Calculated properties

ZrGeO4 (space group Cmmm, #65) (+3% biaxial strain in the (001) plane, other dimensions held) was studied in DFT (PBEsol), where its energy difference ΔE with respect to the unstrained lattice equals 26.16 meV/atom and its average in-plane stress (tensile positive) equals 11.51 GPa. Within DFT (PBEsol), In3Co2Hf3 (space group P-62m, #189) is found to have an elastic stiffness constant C33 of 187.8 GPa, an elastic stiffness constant C44 of 81.27 GPa, a polycrystalline Poisson's ratio ν (Hill average) of 0.287, a longitudinal sound speed in the polycrystalline material of 4.408 km/s, a transverse wave speed cT in a polycrystalline solid of 2.408 km/s and a Debye temperature from elastic constants of 305.3 K. Within r2SCAN+SOC, Co2Ni3Ag (space group P4/mmm) is found to have a density of states within about 0.2 eV of the Fermi energy of 0.837 states/eV per atom, a largest atomic spin magnetic moment of 2.013 μB and a maximum on-site orbital magnetic moment (absolute value) of 0.080 μB. Bi2CeLi3 (space group P-3m1, #164) was studied in DFT (PBEsol), where its net spin moment equals 0.16 μB/atom. ordered Ge0.5Si0.5O2 (space group Cmmm, #65) was studied in WC, where its calculated energy band gap equals 3.15 eV. In (space group I4/mmm) (+2% uniaxial strain along [001]) was studied in DFT (PBEsol), where its basal-plane ρλ equals 7.527 10⁻¹⁶ Ω m² and its c-axis resistivity scaling figure of merit (ρ0λ) equals 7.065 10⁻¹⁶ Ω m². Lu2MgO4 (space group Imma, #74) was studied in r2SCAN meta-GGA, where its lowest ω_opt(Γ) (< 0 if imaginary) equals 87.30 cm⁻¹, its lattice thermal conductivity (κxx + κyy + κzz)/3 at 300 K equals 9.382 W m⁻¹ K⁻¹ and its orientation-averaged phonon thermal conductivity at 300 K for isotopically pure material equals 9.397 W m⁻¹ K⁻¹. Within r2SCAN meta-GGA, Li4RbCsAs2 (space group Pmm2, #25) is found to have a CBM effective mass of 0.26 m_0.